Simulation summary

MeOH adsorbed on fluorinated monoclinic ZrO2(001), with 7.5 bridging F per nm², molecularly adsorbed at 0.93 per nm²; RPBE-D3//r2SCAN+rVV10 (remark: not checked against measurements); adsorption energy (negative if bound) -1.11 eV
Al(CH3)3 on Al/Co-terminated CoAl(110) in the presence of preadsorbed PF3 (3.3 × 10¹⁴ cm⁻²), simulation cell of 0.91 nm² in the surface plane; rev-vdW-DF2 (remark: this method missed its lab check on clean surfaces; it may split as it lands); adsorption energy E_ads (negative = bound) -0.89 eV
AlCl3 adsorbed on Al-terminated D023-ZrAl3(110); optB88-vdW//rev-vdW-DF2 (remark: the same calculation in rev-vdW-DF2 missed its lab check); adsorption energy E_ads (negative = bound) -2.20 eV; formation energy with Al(s), HCl(g) and H2(g) as reference states -5.48 eV
SiMe4 adsorbed on a free monolayer of WSe2, molecularly adsorbed at 0.66 per nm²; ωB97M-V//r2SCAN+rVV10 (remark: not checked against measurements); adsorption energy (negative if bound) -0.43 eV
CH3OH adsorbed on Ru(0001) precovered with 5.9 C2H5 per nm², 1.02 nm² cell; optB88-vdW//rev-vdW-DF2 (remark: the same calculation in rev-vdW-DF2 missed its lab check on clean surfaces); adsorption energy E_ads (negative = bound) -0.39 eV
Al(C2H5)2I on Al/Cu-terminated η2-CuAl(001) (axis setting b < c < a); r2SCAN+rVV10//rev-vdW-DF2 (remark: the same calculation in rev-vdW-DF2 missed its lab check); adsorption energy E_ads (negative = bound) -2.06 eV; ΔE_form (ref. Al(s), CH4(g), HI(g), H2(g)) 0.04 eV
AlH2(acac) adsorbed on Al-terminated NiAl(100), acac: acetylacetonate; rev-vdW-DF2 (remark: this method missed its lab check; a bond is so stretched that an adsorbate may be little more than its pieces); adsorption energy E_ads (negative = bound) -3.68 eV; ΔE_form (ref. Al(s), CH4(g), H2O(g), H2(g)) 0.56 eV
CF4 adsorbed on Cl-terminated Ge(100)-(2×1) with one Cl per dimer atom, molecularly adsorbed at 0.78 per nm²; HSE06-D3//r2SCAN+rVV10 (remark: not checked against measurements); adsorption energy (negative if bound) -0.10 eV